Simulation summary

When trigonal ZnMg2S3 in P3m1, No. 156 is calculated with DFT-LDA, the computed band gap is 2.56 eV.

We ran HSE on monoclinic iron(II) diphosphate in P2_1/c, No. 14 and found that its computed band gap is 3.59 eV.

When orthorhombic Ni8Al2P in Immm, No. 71 (uniaxial strain ∥ [100]: +2.4%) is calculated with TM, the computed band gap is 0.00 eV.

We ran HSE12s on SrCa2PbTe4 in P2/m and found that its computed band gap is 2.61 eV.

When Lu2S2Te in P-3m1 is calculated with DFT-LDA, the computed band gap is 1.12 eV.

We ran AM05+SOC on cubic CrRh2S4 in Fd-3m, No. 227 and found that its computed band gap is 0.00 eV.

We ran HSE on hexagonal La12PdAuIn4 in P-62m, No. 189 (under biaxial strain of -2.25% in the (0001) plane) and found that its computed band gap is 0.00 eV.

We ran PBEsol+DMFT on tetragonal Fe5Co4Ni in P4/m, No. 83 and found that its computed band gap is 0.00 eV.

When hexagonal Ru7Co in P-6m2, No. 187 is calculated with r2SCAN+rVV10, the computed band gap is 0.00 eV.

When CdZnHfSe4 in I-4 is calculated with HSE, the computed band gap is 2.70 eV.

We ran DFT-LDA on full-Heusler TiCo2Sn (under biaxial strain of +3% in the (110) plane) and found that its computed band gap is 0.00 eV.

When monoclinic Ca2AgBiS4 in P2/m, No. 10 (constrained to the Ca2AgBiSe4 lattice) is calculated with HSE, the computed band gap is 1.97 eV.

When cubic Lu6In2N in Fm-3m, No. 225 (constrained to the Sc6In2N lattice) is calculated with TM, the computed band gap is 0.00 eV.

When CaTiH6 in R-3m is calculated with GGA-PBEsol (remark: doubtful: it relaxed to a cell whose proportions differ from the given one's by over 8%), the computed band gap is 0.00 eV.

When tetragonal ordered Ba0.8Sr0.2O in I4/m, No. 87 is calculated with B3LYP+SOC, the computed band gap is 3.89 eV.

When monoclinic dimagnesium silicate in C2/m, No. 12 is calculated with GGA-PBEsol, the computed band gap is 4.11 eV. Experiment gives Mg2SiO4 (forsterite, Pnma) a band gap of 8.7 eV (300 K, normal-incidence specular reflectance).